Computed values

Within DFT (r2SCAN), tetragonal RuAl2 (I4/mmm) (at 300 K) is found to have a phonon frequency at 50% of cumulative κ_lat (grain size 100 nm) of 160 cm-1 and a phonon frequency at 90% of cumulative κ_lat (grain size 100 nm) of 318 cm-1. MnZrSe3 (C2/m) (at 300 K) was studied in DFT (r2SCAN), where its phonon frequency at 50% of cumulative κ_lat (grain size 100 nm) equals 40 cm-1 and its phonon frequency at 90% of cumulative κ_lat (grain size 100 nm) equals 119 cm-1. Within DFT (r2SCAN), rhombohedral ordered CaSe0.5S0.5 (R-3m) (at 600 K) is found to have a phonon frequency at 50% of cumulative κ_lat (grain size 100 nm) of 97 cm-1 and a phonon frequency at 90% of cumulative κ_lat (grain size 100 nm) of 181 cm-1. Within DFT (r2SCAN), monoclinic Ag3GeP7 (P2_1/m) (at 600 K) is found to have a phonon frequency at 50% of cumulative κ_lat (grain size 100 nm) of 40 cm-1 and a phonon frequency at 90% of cumulative κ_lat (grain size 100 nm) of 123 cm-1. hexagonal CsVI3 (P6_3/mmc) (at 300 K) was studied in r2SCAN+U+rVV10, where its phonon frequency at 50% of cumulative κ_lat (grain size 100 nm) equals 33 cm-1 and its phonon frequency at 90% of cumulative κ_lat (grain size 100 nm) equals 107 cm-1. tetragonal SrMgBiF (P4/nmm) (at 300 K) was studied in r2SCAN+rVV10, where its phonon frequency at 50% of cumulative κ_lat (grain size 100 nm) equals 59 cm-1 and its phonon frequency at 90% of cumulative κ_lat (grain size 100 nm) equals 218 cm-1. SrCrP2O7 (P21/c) (at 300 K) was studied in r2SCAN+U, where its phonon frequency at 50% of cumulative κ_lat (grain size 100 nm) equals 62 cm-1 and its phonon frequency at 90% of cumulative κ_lat (grain size 100 nm) equals 211 cm-1. rhombohedral Ca2TaWO6 (R3) (at 300 K) was studied in r2SCAN+U, where its phonon frequency at 50% of cumulative κ_lat (grain size 100 nm) equals 75 cm-1 and its phonon frequency at 90% of cumulative κ_lat (grain size 100 nm) equals 352 cm-1. Within DFT (r2SCAN), triclinic YSc3(BO3)4 (P-1) (at 600 K) is found to have a phonon frequency at 50% of cumulative κ_lat (grain size 100 nm) of 113 cm-1 and a phonon frequency at 90% of cumulative κ_lat (grain size 100 nm) of 312 cm-1. tetragonal manganese selenogallate (MnGa2Se4) (I-42m) (at 600 K) was studied in DFT (r2SCAN), where its phonon frequency at 50% of cumulative κ_lat (grain size 100 nm) equals 48 cm-1 and its phonon frequency at 90% of cumulative κ_lat (grain size 100 nm) equals 94 cm-1. Within DFT (r2SCAN), monoclinic Al(SO4)F (C2/c) (at 300 K) is found to have a phonon frequency at 50% of cumulative κ_lat (grain size 100 nm) of 134 cm-1 and a phonon frequency at 90% of cumulative κ_lat (grain size 100 nm) of 410 cm-1. Within DFT (r2SCAN), monoclinic Mg2Te2O7 (Cm) (at 600 K) is found to have a phonon frequency at 50% of cumulative κ_lat (grain size 100 nm) of 66 cm-1 and a phonon frequency at 90% of cumulative κ_lat (grain size 100 nm) of 348 cm-1. orthorhombic Ba4RhSbO8 (Cmmm) (at 300 K) was studied in DFT (r2SCAN), where its phonon frequency at 50% of cumulative κ_lat (grain size 100 nm) equals 64 cm-1 and its phonon frequency at 90% of cumulative κ_lat (grain size 100 nm) equals 317 cm-1. Within DFT (r2SCAN), rhombohedral ZnPtO3 (R-3) (at 600 K) is found to have a phonon frequency at 50% of cumulative κ_lat (grain size 100 nm) of 73 cm-1 and a phonon frequency at 90% of cumulative κ_lat (grain size 100 nm) of 189 cm-1. Within DFT (r2SCAN), cubic AuInCr4S8 (F-43m) (at 300 K) is found to have a phonon frequency at 50% of cumulative κ_lat (grain size 100 nm) of 134 cm-1 and a phonon frequency at 90% of cumulative κ_lat (grain size 100 nm) of 209 cm-1. monoclinic BaUO2(PO4)F (P2_1/c) (at 300 K) was studied in DFT (r2SCAN), where its phonon frequency at 50% of cumulative κ_lat (grain size 100 nm) equals 45 cm-1 and its phonon frequency at 90% of cumulative κ_lat (grain size 100 nm) equals 321 cm-1.